DFT results

Within DFT (PBEsol), interstitial C at the Σ11 (113)[1-10] symmetric tilt grain boundary in fluorite CoSi2 (boundary loaded with 1.07 solute atoms per nm²) (remark: not checked against measurements) is found to have an E_seg (best site, relative to the matching site in bulk CoSi₂, negative if bound) of -1.17 eV.

Within optB88-vdW//r²SCAN+rVV10, the reaction [CH3O]* + Hf(NMe2)4 → NMe2* + [CH3O]Hf(NMe2)3 (Hf(NMe2)4 = tetrakis(dimethylamido)hafnium) at a full inhibitor layer of trimethoxy(propyl)silane (bound by Si(nPr)(OMe)3 → SiC5H13O2* + CH3O*; 1.7 per nm²) on clean TiN(100) surface (cell footprint 1.78 nm²) (remark: not checked against measurements; an unconfirmed saddle) is found to have an apparent activation energy relative to the separated reactants of 0.26 eV.

Within ωB97M-V//PBE0-D3(BJ), the gas-phase reaction Ga(NMe2)3 + H2S → Ga(NMe2)2(SH) + HNMe2 (remark: not checked against measurements) is found to have an enthalpy change of the reaction at 298 K of -55.5 kJ/mol, a Gibbs energy change on reaction at 298 K and 1 bar of -66 kJ/mol, a Gibbs energy change on reaction at 500 K and 1 bar of -74 kJ/mol and a Gibbs energy change on reaction at 700 K and 1 bar of -82 kJ/mol.

Within optB88-vdW//r²SCAN+rVV10, the reaction Ru(tmm)(CO)3 → Ru(tmm)(CO)2* + CO (Ru(tmm)(CO)3 = tricarbonyl(trimethylenemethane)ruthenium) at a full inhibitor layer of 3-hexyne (bound by hexyne + H* → C6H11*; 3.0 per nm²), less one molecule per cell, on hydroxylated monoclinic ZrO2(-111), with 4.5 bridging OH per nm² (1.33 nm² cell) (remark: not checked against measurements; the reference layer relaxed to a lower form; the separated products may be too high) is found to have an energy of the separated products relative to the separated reactants of 1.47 eV.

Within scalar-relativistic PBE0, the S–Cs pair (neutral atoms, isolated) (lowest electronic state found, relative to the separated-atom limit) (remark: not checked against measurements) is found to have a potential energy of interaction with the atoms 0.25 Å apart of 9114.1 eV, a potential energy of interaction with the atoms 0.3 Å apart of 6061.2 eV, a potential energy of interaction with the atoms 0.35 Å apart of 4092.2 eV, a potential energy of interaction with the atoms 0.4 Å apart of 2869.4 eV, a potential energy of interaction with the atoms 0.45 Å apart of 2087.1 eV and a potential energy of interaction with the atoms 0.5 Å apart of 1567.4 eV.

Within RPBE//rev-vdW-DF2, the reaction CH3C(O)NCH2* → CH3C(O)NCH* + H* on Rh(111) is found to have an activation barrier relative to the adsorbed reactant of 0.79 eV and a transition-state level on the energy profile, with the gas-phase reactant as zero of -0.29 eV.

dissociative electron attachment to gas-phase SiHFBr yielding H⁻ and SiFBr was studied in PBE0-D3(BJ)//ωB97X-D3(BJ) (remark: not checked against measurements), where its reaction threshold energy from thermochemistry at 0 K equals 1.38 eV.

Sb6 cluster adsorbed on graphene (most favorable adsorption geometry found, cluster unreacted with the surface) was studied in r²SCAN+rVV10 (remark: this method missed its lab check), where its energy gain per atom on clustering of isolated adatoms (positive if clustering is favorable) equals 2.16 eV, its binding energy of one atom to the rest of the adsorbed cluster, relative to an isolated adatom (positive if bound) equals 2.66 eV, its E_b = (E_slab + n E_atom − E_cluster/slab)/n equals 2.33 eV, its splitting energy into 4-atom + 2-atom adsorbed clusters equals 1.27 eV and its splitting energy into 3-atom + 3-atom adsorbed clusters equals 2.64 eV.

the gas-phase reaction BMe3 + HF → BMe2F + CH4 was studied in ωB97M(2)//PBE0-D3(BJ), where its enthalpy change of the reaction at 298 K equals -150.5 kJ/mol.

Within r²SCAN+rVV10, wurtzite-structure AlN containing 12.5 at.% calcium and 12.5 at.% hafnium relative to total cations (stress-free, Al₃₆Ca₆Hf₆N₄₈ SQS supercell, one configuration) is found to have an average Bader charge of Al of 2.49 e, an average Bader charge of Hf of 2.31 e, an average Bader charge of Ca of 1.43 e and an average Bader charge of N of -2.33 e.

gaseous AlMe3(py)⁻ (doublet, anion of: trimethyl(pyridine)aluminium) was studied in ωB97X-D3(BJ), where its Al–C interatomic distance (central atom to ligand) equals 2.005 Å, its r(Al-N) equals 1.930 Å, its narrowest C–Al–C angle equals 111 °, its max. bond angle C-Al-C equals 112 ° and its C–Al–N valence angle equals 107 °.

the aqueous oxidation of the Si-Si bond of Si(OH)3-SiH3 (a cluster model of silicon) by H2O2 with HCl (3 further explicit waters, etchant at 1 mol/L, its parts already together, multistep oxidation) was studied in ωB97M-V/C-PCM//B3LYP-D4 (remark: this method missed its lab check), where its Gibbs free energy barrier at 25 °C (largest rise from the reactants or any preceding minimum) equals 82.8 kJ/mol and its log10 of the reaction rate per bond in 1/s from the Eyring equation at 25 °C with the preassociated etchant complex at 1 M equals -1.7.

Within r²SCAN+rVV10, the reaction Hf(NEtMe)4 → Hf(NEtMe)3* + NEtMe* (Hf(NEtMe)4 = tetrakis(ethylmethylamido)hafnium) at a full inhibitor layer of bis(dimethylamino)dimethylsilane (bound by SiMe2(NMe2)2 → SiC6H17N2* + ½ H2; 1.9 per nm²) on pristine Ru(0001) (cell footprint 1.57 nm²) (remark: not checked against measurements; an unconfirmed saddle; the inhibitors move aside, over an unknown barrier) is found to have an apparent activation energy relative to the separated reactants of 2.38 eV, an activation barrier from the adsorbed state of 3.21 eV and a change in transition-state energy on inhibition, inhibited minus uninhibited, most favourable site on each surface of 5.47 eV.

Within rev-vdW-DF2, Bi on Se's site in free-standing monolayer SnSe (puckered) (remark: a carrier spreads over the cell; not checked against measurements) is found to have a q = 0 formation energy w.r.t. solid Bi and solid Se of 1.72 eV.

Al–F bond cleavage in Al(N(CH₃)₂)2F* to give Al(N(CH₃)₂)2* and F* on the Al-terminated (110) surface of Al₃Ti was studied in rev-vdW-DF2 (remark: this method missed its lab check), where its activation barrier relative to the adsorbed reactant equals 0.60 eV and its transition-state level on the energy profile, with the gas-phase reactant as zero equals -2.24 eV.

Within DFT-LDA, anatase TiO2 with 4 Hf for Ti in 8 formula units (one quasi-random cell, stress-free, space group P21) (remark: not checked against measurements) is found to have a calculated band gap E_g of 2.21 eV.

the gas-phase dissociative electron attachment e⁻ + InBr3(OMe2) → InBr3⁻ + Me2O was studied in B2GP-PLYP-D3(BJ)//ωB97X-D3(BJ) (remark: not checked against measurements), where its reaction threshold energy from thermochemistry at 0 K equals -1.41 eV.

vacancy-compensated Mg-doped Hf₀.₅Zr₀.₅O₂ (monoclinic, P21/c) with 3.12% Mg on cation sites and 1.56% vacancies on O sites (film constrained in plane to the (001) net of the polar phase, biaxially strained by 0%, own lowest-energy orientation, alloy modeled by one Zr₁₆Hf₁₅MgO₆₃ SQS) was studied in r²SCAN+rVV10, where its lattice angle β equals 98.7 °, its volume per cation site equals 34.37 Å3 and its σ_in-plane, mean (+ tensile, − compressive) equals -0.9 GPa.

TaF₅(a) + H(a) → TaF₄(a) + HF(a) on TaSi₂(101̄2) (Si-terminated) was studied in optB88-vdW//rev-vdW-DF2 (remark: the same calculation in rev-vdW-DF2 missed its lab check; the barrier may be too low, as DFT didn't follow the whole path), where its E_TS − E_IS, with the reactants adsorbed separately as the initial state equals 1.66 eV.

Within HISS, the V_O-P_Si complex in low quartz (SiO₂) (overall spin moment 0 μB when the defect charge is +3, 1 μB when it is +2, metastable arrangement when it is +3) (remark: the pair isn't bound at some charges; an unsure charge correction; such values missed their lab check) is found to have a vertical emission energy for recombination of a conduction band electron with the defect in charge state +3 of 4.45 eV and a vertical optical ionization energy, hole to the valence band, initial charge state +3 of 4.53 eV.

Within optB88-vdW//rev-vdW-DF2, a (110)-oriented Mo₃Si surface (Pm3̄n, No. 223) (outer planes as cut: Mo2/Si2/Mo2/Mo2 at depths of 0.0/0.9/1.7/2.6 Å) (remark: not checked against measurements) is found to have a γ_surf (at mid-range chemical potentials) of 2.77 J/m2.

AlCl₃(a) → AlCl₂(a) + Cl(a) on NiAl(110)-Al/Ni was studied in rev-vdW-DF2 (remark: this method missed its lab check), where its activation barrier relative to the adsorbed reactant equals 0.35 eV and its transition-state level on the energy profile, with the gas-phase reactant as zero equals -1.34 eV.

dicobalt hexacarbonyl tert-butylacetylene adsorbed on β-Si3N4(0001) with 6.0 OH and 6.0 NH per nm² (coverage 0.67 per nm², intact) was studied in r²SCAN+rVV10 (remark: the surface is metastable, as it has a lower form), where its smallest interatomic distance between non-bonded adsorbate C and surface O atoms equals 2.98 Å and its largest adsorption-induced change in Co-C bond length equals 0.010 Å.

Within r2SCAN meta-GGA, antimony at the coincidence-lattice interface of copper (111) with the (0001) face of β-phase Si₃N₄ (interfacial solute density of one atom per 0.50 nm², 9:1 surface cells in coincidence at 0°, Si₃N₄ side strained by -0.3% and -0.3%) (remark: not checked against measurements; an idealized interface, with no sites tried inside the Si3N4; the conductor would break within itself first; the fracture surfaces are metastable; includes a transfer of charge that parted faces wouldn't have) is found to have a surface segregation energy E_seg^surf relative to substitution in bulk Cu, solute on the Si₃N₄ fracture surface (negative if bound) of -1.08 eV.